Calculated properties

HSE06 on r²SCAN geometries run on amorphous In-Ga oxide (In:Ga = 2:1), O atom (neighbours Ga at 1.91 Å (which has 4 O), In at 2.12 Å (5 O), In at 2.21 Å (5 O), In at 2.31 Å (6 O); 2.32 Å from the defect) at an O vacancy (charge 0; the missing O was bonded to 4 In; nearest metals In at 1.7 Å, In at 1.9 Å, In at 2.3 Å, In at 2.4 Å and Ga at 3.5 Å) (remark: such values missed their lab check; a learned potential made the glass; it may ionize in a larger cell) finished: NQCC C_Q for ¹⁷O = 2.59 MHz, electric-field-gradient (EFG) asymmetry η = 0.33
DFT-r2SCAN run on amorphous In-Ga-Zn oxide (In:Ga:Zn = 1:3:2), O atom (bonded to 1 Ga and 3 Zn; 3.68 Å from the defect) at interstitial H (charge -1; as a hydroxyl; nearest metals Zn at 2.3 Å, Zn at 2.4 Å, Ga at 2.6 Å, In at 2.6 Å and In at 3.0 Å) (remark: such values missed their lab check; a learned potential made the glass; metals trap two of the electrons, and in HSE06 such forms are almost never as stable as charge +1) finished: NQCC C_Q for ¹⁷O = -2.89 MHz, electric-field-gradient (EFG) asymmetry η = 0.78